{"formula": "cubic B₁₂Lu(311) surface", "sg": "Fm3̄m", "xc": "DFT-r2SCAN", "surface energy [J/m²]": 2.93}